[YF4(H2O)3]- in aqueous media, distorted capped trigonal prismatic, singlet | ωB97M-V/SMD//B3LYP-D4 with no outer waters | lowest Wiberg bond order from Y to F 0.39 | highest Wiberg bond order from Y to F 0.56 | lowest Wiberg bond order from Y to water 0.20 | highest Wiberg bond order from Y to water 0.25